formula; space group; method; remark; result
orthorhombic As1 F5 Mg1; Immm; PBEsol; doubtful; directionally averaged hole effective mass (harmonic mean) 1.940 m_e
tetragonal Bi2 O1 Zn4; I4/mmm; HSE06; -; calculated E_g 0.00 eV